First-principles data

With harmonic transition-state theory on optB88-vdW//rev-vdW-DF2, we obtain for dissociation of adsorbed SiH2OC(CH3)(CHC(CH3)(O)) into acac* and SiH2* on Ru(10-15) (acac: acetylacetonate) (remark: the same calculation in rev-vdW-DF2 missed its lab check on barriers; only an estimate, as no saddle converged) a log₁₀ of the forward rate constant kf (s⁻¹) at 200 °C of 10.2, a log₁₀ of the forward rate constant kf (s⁻¹) at 300 °C of 10.7, a log₁₀ of the forward rate constant kf (s⁻¹) at 400 °C of 11.1 and a base-10 logarithm of the per-site reverse rate constant in s⁻¹ at 300 °C and unit coverages of 8.6. With harmonic transition-state theory on r2SCAN+rVV10//rev-vdW-DF2, we obtain for the reaction CCCHCCC* → CHCCC* + C2* on Mo(321) (remark: the same calculation in rev-vdW-DF2 missed its lab check on barriers) a log₁₀ of the forward rate constant kf (s⁻¹) at 200 °C of 6.9, a log₁₀ of the forward rate constant kf (s⁻¹) at 300 °C of 8.0, a log₁₀ of the forward rate constant kf (s⁻¹) at 400 °C of 8.8 and a base-10 logarithm of the per-site reverse rate constant in s⁻¹ at 300 °C and unit coverages of 0.7.